DFT results

Within GGA-PBEsol, AgPS (Pnma) is found to have an electronic density of states near the Fermi level (within about 0.4 eV) of 0.072 states/eV per atom.